Simulation summary

| crystal | system | method | remark | lost infrared intensity, normalised to one cell and quoted for a single line of matching height [km/mol] |
|---|---|---|---|---|
| α-cristobalite SiO2(101) with 4.9 single silanols per nm² | loss peak (mostly the antisymmetric C-H stretch of CH2 bonded to two C) in the infrared difference spectrum (after less before, reacting groups only, field normal to the surface, 20 cm-1 line width) of the step O-Ru(EtCp)* + N2H4 → O-Ru(NHNH2)* + EtCpH (earlier: Ru(EtCp)(dmpd) binds at O-H and loses dmpd as Hdmpd; dmpd = 2,4-dimethylpentadienyl), 1.6 nm² cell | r²SCAN+rVV10 | not checked against measurements; the product may have lower forms | 4.3 |